Simulation summary

We ran DFT-PBEsol on Cd2Mg3Te10Zn5 (Pm, #6) and found that its energy of formation is -0.50 eV per atom.